Simulation summary

Task: estimate the HSE03 result for a (001) slab of orthorhombic V3Ru (space group #63) (film 10.4 angstroms in thickness) (remark: doubtful: it includes the strain energy of another functional's geometry).
Answer: surface energy 3.17 J/m²

Task: estimate the r²SCAN+SOC result for a (10-11) slab of trigonal Pt3Ag2 (space group #164) (film 9.4 angstroms in thickness) (remark: doubtful: it includes the strain energy of another functional's geometry).
Answer: surface energy 1.60 J/m²

Task: estimate the r2SCAN result for a (001) slab of orthorhombic Ni8Sn2Sb (space group #71) (film 5.5 angstroms in thickness).
Answer: surface energy 1.93 J/m²

Task: estimate the HSE06 result for a (11-20) slab of rhombohedral Y2PtTe (space group #160) (film 8.3 angstroms in thickness) (remark: doubtful: it includes the strain energy of another functional's geometry).
Answer: surface energy 0.98 J/m²

Task: estimate the HSE06 result for a (100) slab of monoclinic Mg2C3 (magnesium sesquicarbide) (space group #12) (film 9.3 angstroms in thickness).
Answer: surface energy 1.72 J/m²

Task: estimate the LDA result for a (110) slab of tetragonal CaCuAs (space group #109) (film 4.3 angstroms in thickness) (remark: doubtful: it includes the strain energy of another functional's geometry).
Answer: surface energy 1.14 J/m²

Task: estimate the HSE06 result for a (001) slab of tetragonal Sc4CSn2 (space group #139) (film 14.8 angstroms in thickness) (remark: doubtful: it includes the strain energy of another functional's geometry).
Answer: surface energy 0.66 J/m²

Q: What does LDA give for a (010) slab of monoclinic CsHgFCl2 (space group #11) (film 11.2 angstroms in thickness) (remark: doubtful: it includes the strain energy of another functional's geometry)?
A: The surface energy is 0.23 J/m².